DFT results

Formula	Method	Remark	Valence offset (film less substrate) [eV]	Conduction offset (film less substrate) [eV]
LiBr(110) on a Dy2O2Te(103) substrate, lattice match 2	r2SCAN+rVV10 with HSE06 band edges	4f levels left out	-3.07	1.39
NaF(100) on a Sr2TiO4(001) substrate	r2SCAN+rVV10 with HSE06 band edges	-	-3.64	1.66
orthorhombic SrZrO3(001) on an AlAs(110) substrate	r2SCAN+rVV10 with HSE06 band edges	-	-3.06	0.266
MgAl2O4(111) on a BiO2(100) substrate	r2SCAN+rVV10 with HSE06 band edges	-	-0.616	4.34
KTaO3(110) on a V2MoO8(010) substrate	r2SCAN+rVV10 with HSE06 band edges	-	-0.476	1.01
P42/mnm ZnF2(101) on P63/mmc WS2(0001)	r2SCAN+rVV10 with HSE06 band edges	-	-3.93	0.717
KMgH3(110) on a ZnGa2O4(110) substrate	r2SCAN+rVV10 with HSE06 band edges	-	0.688	-0.115
SrO(100) on a Zr3GeO8(001) substrate	r2SCAN+rVV10 with HSE06 band edges	-	1.17	0.233
F-43m ZnS(110) on P21/c SrNb2O6(010)	r2SCAN+rVV10 with HSE06 band edges	-	1.86	0.749
MgO(100) on an As2Se3(010) substrate	r2SCAN+rVV10 with HSE06 band edges	-	-0.778	3.95
KLaO2(0001) on a Ca4P2O(001) substrate, lattice match 2	r2SCAN+rVV10 with HSE06 band edges	-	0.672	3.77
P63mc ZnO(11-20) on P-4m2 AlInP2(100) [zincblende (110)], fit 2	r2SCAN+rVV10 with HSE06 band edges	-	-1.01	-0.675
AlPO4(10-10) on a MgSiN2(010) substrate	r2SCAN+rVV10 with HSE06 band edges	-	-4.62	-2.37
LiF(100) on a NdOCl(001) substrate	r2SCAN+rVV10 with HSE06 band edges	4f levels left out	-1.56	4.35
R-3m CdCN2(11-20) on P-3m1 SnS2(0001)	r2SCAN+rVV10 with HSE06 band edges	-	1.54	2.86
R-3m CuAlO2(01-12) on R-3m CuCrO2(1-102)	r2SCAN+rVV10 with HSE06 band edges	-	0.152	0.389
P42/mnm MgF2(100) on P212121 BeO2H2(001)	r2SCAN+rVV10 with HSE06 band edges	-	-2.26	-0.227
F-43m BP(110) on F-43m BN(110)	r2SCAN+rVV10 with HSE06 band edges	-	2.42	-1.42
Cmc21 BaZnF4(010) on F-43m SiC(100)	r2SCAN+rVV10 with HSE06 band edges	-	-4.32	0.626
Fm-3m PbSe(100) on Fm-3m ZrO2(111)	r2SCAN+rVV10 with HSE06 band edges	-	2.87	-1.81
F-43m CdSe(110) on R-3c LaAlO3(11-20)	r2SCAN+rVV10 with HSE06 band edges	-	1.83	-2.02
I23 Bi12SiO20(100) on Fm-3m KBr(100)	r2SCAN+rVV10 with HSE06 band edges	-	0.0283	-2.12
AlAs(110) on a Ga2AsP(100) [zincblende (110)] substrate	r2SCAN+rVV10 with HSE06 band edges	-	-0.363	-0.143
Cm InGa3N4(010) [wurtzite (11-20)] on R-3 La4Ti3O12(10-14)	r2SCAN+rVV10 with HSE06 band edges	-	2.18	-0.124